HSEsol gives tetragonal SnPd$_5$P (P4/mmm, #123) a cell volume per atom of 15.1 Å³/atom.
PET-OMAD-S (machine-learned potential) gives monoclinic La$_3$YLu$_2$Sb$_3$Bi$_3$ (Cm, #8) a largest normal-mode wavenumber at the simulation cell's Brillouin-zone center of 142.4 cm⁻¹.
LDA gives Cu2CdHfSe2Te2 (Fmm2) (+1% biaxial strain in the (001) plane) a calculated band gap of 0.69 eV.
r²SCAN gives orthorhombic RhNiMnSc (Pmmm, #47) a cell volume per atom of 14.6 Å³/atom.